DFT results

theta-TaN (P$\bar{6}$m2), Be-for-Ta substitution; PBEsol (remark: not checked against measurements); defect relaxation volume: -3.0 Å³; local magnetic moment on the solute atom: 0.0 μ_B; change in total magnetic moment due to the defect: 0.0 μ_B; rate of change of formation energy with (001) in-plane biaxial tensile strain: 121 meV/%; dE_f/dε (uniaxial stress ∥ [100], tensile ε > 0): 43 meV/%
low-density a-InGaZnO$_4$ model with ρ = 5.53 g·cm⁻³, Ga atom (bonded to 4 O; 3.55 Å from the defect) at an O vacancy holding one H (charge -1; as H on metal; the missing O was bonded to 2 In and 1 Ga; nearest metals Ga at 2.0 Å, In at 2.6 Å, In at 2.9 Å, Ga at 2.9 Å and Zn at 3.3 Å); HSE06 on r2SCAN geometries (remark: such values missed their lab check; a learned potential made the glass; metals trap two of the electrons, and in HSE06 such forms are almost never as stable as charge +1); ⁷¹Ga quadrupole coupling constant (C_Q): 22.7 MHz
antiparallel bilayer of MoSe2 in AbA CbC stacking, sites lettered from the bottom, anions in capitals; optB86b-vdW (remark: not checked against measurements); interlayer C-mode frequency (rigid-layer approximation): 12.6 1/cm; interlayer breathing mode of rigid layers: 26.8 1/cm
In$_2$O$_3$ in the amorphous phase, hydroxyl's O at interstitial H (charge +1); LAK with a full core hole on r2SCAN geometries (remark: such values missed their lab check; a learned potential made the glass; some sites aren't minima in HSE06; some sites include a lasting rearrangement of the glass); intensity-weighted mean energy of O K-edge absorption in the 528–548 eV range, averaged over 16 sites, with spectra broadened by 1 eV and calibrated to the measured peak of ZnO: 539.11 eV; min E$_{centroid}$ across 16 sites for O K-edge XAS (528–548 eV, 1 eV broadening, calibrated on the measured ZnO peak): 538.38 eV; O K-edge absorption centroid (528–548 eV, 1 eV broadening, calibrated to the measured ZnO peak, maximum over 16 sites): 539.88 eV; site-to-site scatter of the normalized first moment of the O K-edge absorption spectrum (1σ, 16 sites): 0.35 eV; O K-edge XAS centroid (528–548 eV, 1 eV broadening, calibrated to the measured ZnO peak, averaged over the 4 O sites bonded to 2 In): 538.90 eV; O K-edge XAS centroid (528–548 eV, 1 eV broadening, calibrated to the measured ZnO peak, averaged over the 11 O sites bonded to 3 In): 539.18 eV
amorphous In-Ga-Zn oxide (In:Ga:Zn = 2:1:2), In atom (neighbours O at 2.06, 2.07, 2.09, 2.21 and 2.31 Å; nearest metal Zn at 2.92 Å; 5.73 Å from the defect) at an O vacancy holding one H (charge 0; as H on metal; the missing O was bonded to 1 In, 1 Ga and 1 Zn; nearest metals Ga at 1.8 Å, Zn at 1.9 Å, In at 2.7 Å, Zn at 3.0 Å and Zn at 3.3 Å); LAK on r2SCAN geometries (remark: a learned potential made the glass; it may ionize in a larger cell; this form is never the stable one in HSE06); local s spin magnetization inside the PAW sphere: 0.004 electrons; p component of the local spin magnetization in the PAW sphere: 0.002 electrons; d-orbital spin population in the atom's PAW sphere: 0.002 electrons
Si-H bond cleavage in Si(GeH$_3$)$_2$(OH)-H (a cluster model of SiGe) by F⁻ in aqueous solution, 3 further explicit waters, etchant at 1 mol/L, associative path; LC-ωPBE-D3(BJ)/SMD//B3LYP-D4 (remark: this method missed its lab check); Gibbs free energy of association of the separated reactants into the reactant complex at 25 °C: 21.6 kJ/mol; G(TS1) − G(separated reactants) for Si–F formation at 25 °C: 47.9 kJ/mol; free-energy difference at 25 °C (first intermediate, an adduct, minus separated reactants): 40.4 kJ/mol; ΔG of the second intermediate vs. separated reactants (bond broken, new group bound to the center, 25 °C): 98.1 kJ/mol; Gibbs free energy of the product complex relative to the separated reactants at 25 °C: -33.3 kJ/mol
bare Si(100) slab with p(2×2) dimer buckling, surface Si atom (bonded to 3 Si, and to O of the adsorbate; 0.4 Å below the adsorbate-free surface's top heavy atom) beside intact adsorbed hexafluoroacetylacetone (enol), coverage 0.85 per nm²; HSE06 ΔSCF on r2SCAN+rVV10 geometries (remark: its lab check passed, but had no case like this); E$_B$(Si 2p3/2) (adsorbate-free surface E$_{vac}$ = 0, calibrated to one experimental line): 105.15 eV; Si 2p3/2 binding energy shift relative to the substrate peak: 0.85 eV
(30-31) twin boundary in WC-type WC; r2SCAN (remark: not checked against measurements); specific grain boundary energy: 3.394 J/m²; interface excess volume per area: 0.23 Å
amorphous In-Ga-Zn-O (In:Ga:Zn = 3:2:1), O atom (bonded to 2 In and 1 Ga; 3.28 Å from the defect) at an O vacancy (charge +2; the missing O was bonded to 4 In; nearest metals In at 2.4 Å, In at 2.6 Å, In at 2.6 Å, In at 2.7 Å and Ga at 3.8 Å); r2SCAN (remark: such values missed their lab check; a learned potential made the glass); electric quadrupole coupling constant C_Q of the O-17 nucleus: 5.47 MHz; quadrupole asymmetry parameter η: 0.50
amorphous SiO$_2$ surface with an OH density of 4.1 nm⁻², reaction Ru(dmbd)(CO)3 → Ru(dmbd)(CO)2* + CO (Ru(dmbd)(CO)3 = tricarbonyl(2,3-dimethylbutadiene)ruthenium) at a full inhibitor layer of trimethoxy(propyl)silane (bound by Si(nPr)(OMe)3 + H* → SiC5H13O2* + CH4O; 2.8 per nm²), less one molecule per cell,, 1.45 nm² cell; r2SCAN+rVV10 (remark: not checked against measurements; a spectator ligand has slipped on or left its metal; one patch of a glass that a learned potential made; the separated products may be too high; the slab has a lower form); reaction energy including product desorption, relative to the separated reactants: 1.93 eV
cuprite Cu$_2$O, complex of a N-for-O substitution and the H interstitial, charge 0, atom: Cu with 1 N at 1.87 Å and 1 O at 1.88 Å, 1.9 Å from the defect; PBEsol ΔSCF on r2SCAN geometries (remark: such values missed their lab check, which had only other elements); binding-energy shift of the Cu 2p photoemission peak from its position in the defect-free material: 0.15 eV
gas-phase ion-pair formation e⁻ + TiMe2 → TiMe⁺ + CH3⁻ + e⁻; ωB97M-V//ωB97X-D3(BJ) (remark: not checked against measurements); 0 K thermochemical threshold energy: 8.93 eV
hafnon (HfSiO$_4$), oxygen divacancy, charge -3, spin 1/2, about C1 symmetry, nucleus: Si with 4 O at 1.59 to 1.64 Å, 3.21 Å from the atom with the most spin; r2SCAN on HSE06 geometries (remark: the isotropic part lacks core polarization); isotropic HFCC of ²⁹Si: -21.0 MHz; axial spin-dipolar term b of the ²⁹Si A-tensor (A∥ = a$_{iso}$ + 2b): -1.28 MHz
gas-phase dissociation B(OiPr)2⁺ → B(OiPr)⁺ + OiPr; ωB97M-V//ωB97X-D3(BJ) (remark: not checked against measurements); reaction energy for dissociation at 0 K: 6.80 eV
gas-phase reaction TeH(OtBu) → TeH(OH) + Me2C=CH2; CCSD(T)//PBE0-D3(BJ) (remark: not checked against measurements); reaction enthalpy ΔH$_r$ at T = 298 K: 68.0 kJ/mol
gaseous NiPr2, name: diisopropylaminyl radical; binary-encounter-Bethe (BEB) theory on Hartree-Fock orbitals with an ωB97M-V threshold (remark: not checked against measurements); total electron ionization cross section at 70 eV: 17.5 Å²; total electron ionization cross section at 100 eV: 17.2 Å²; total electron ionization cross section at 200 eV: 13.7 Å²; total electron ionization cross section at 500 eV: 8.07 Å²; total electron ionization cross section at 1000 eV: 4.90 Å²